Calculated properties

According to HSE06, an iridium substitutional on germanium in thortveitite-type scandium pyrogermanate (1 in 6) (remark: doubtful: the cell isn't fully relaxed) has a computed widest gap in the density of states around EF of 2.436 eV, a computed ε(lowest unoccupied) − ε(highest occupied) of 2.436 eV, a net spin magnetic moment per cell of 1 μB and a maximum spin magnetic moment on a single atom of 0.486 μB. At the TM level, the BaCu2Al (010) surface (No. 59) (3.5 Å film) shows a work function φ of 3.63 eV. At the mBEEF level, the YLuS3 (110) surface (No. 63) (3.6 Å film) (remark: doubtful: it includes the strain energy of another functional's geometry) shows a surface energy of 0.83 J/m^2. According to r2SCAN+rVV10, a fluorine substitutional on nitrogen in LaRh2Si2N (No. 139) (1 in 5) (remark: doubtful: it includes the strain energy of another functional's geometry) has a substitutional energy of -0.94 eV.